First-principles data

Re (space group P63/mmc), in tension along [10-10], other stresses relaxed by r2SCAN (remark: in r2SCAN the structure is unstable, or nearly so, even before it's strained) -> length of the most stretched Re–Re bond at 0% tensile strain 2.756 Å, length of the most stretched Re–Re bond at 1% tensile strain 2.775 Å, length of the most stretched Re–Re bond at 2.5% tensile strain 2.802 Å, length of the most stretched Re–Re bond at 5% tensile strain 2.850 Å, length of the most stretched Re–Re bond at 7.5% tensile strain 2.899 Å, length of the most stretched Re–Re bond at 10% tensile strain 2.949 Å